Simulation summary

DFT (PBEsol) run on Sc3RbCu2O6 (C2/m) (remark: doubtful: it relaxed to a cell whose proportions differ from the given one's by over 8%) finished: energy at which optical absorption first reaches 10 per micrometre = 3.223 eV, optical reflectance for 589 nm light = 17.33 %, index of refraction at 589 nm = 2.427, extinction coefficient k at 589 nm = 0.000, index of refraction at 193 nm = 2.034, extinction coefficient k at 193 nm = 1.287
HSE06 hybrid DFT run on IrCsRb2O6 (#225) finished: energy at which optical absorption first reaches 10 per micrometre = 2.409 eV, optical reflectance for 589 nm light = 24.13 %, index of refraction at 589 nm = 2.929, extinction coefficient k at 589 nm = 0.068, index of refraction at 193 nm = 1.729, extinction coefficient k at 193 nm = 0.001
r2SCAN meta-GGA run on SrLiP (#194) finished: energy at which optical absorption first reaches 10 per micrometre = 2.598 eV, optical reflectance for 589 nm light = 27.93 %, index of refraction at 589 nm = 3.228, extinction coefficient k at 589 nm = 0.202, index of refraction at 193 nm = 1.831, extinction coefficient k at 193 nm = 1.962
HSE06 hybrid DFT run on HgRbTlTe (#216) finished: energy at which optical absorption first reaches 10 per micrometre = 1.933 eV, optical reflectance for 589 nm light = 37.27 %, index of refraction at 589 nm = 4.013, extinction coefficient k at 589 nm = 0.679, index of refraction at 193 nm = 0.906, extinction coefficient k at 193 nm = 1.727